- Ge on Si's site near the interface of SiO2 on Si0.5Ge0.5(001) strained to Si, 1.2 Å into the amorphous SiO2 from interface 1, at a site bonded to 4 O: TASK (remark: one site in one model; shallow levels aren't counted) stable charge across the gap of Si0.5Ge0.5 0.00 e